First-principles data

mTASK predicts that FeGaI6 (Cm) (at 2 GPa) has a maximum local spin moment of 3.896 μB.
r2SCAN meta-GGA predicts that tetragonal VFeCoGa (P4/nmm) (remark: doubtful: the cells may be in different spin or electronic states, so their differences needn't come from the stated change) has a mass density of 8.173 g/cm^3 and a mean nearest-neighbour distance of 2.472 Å.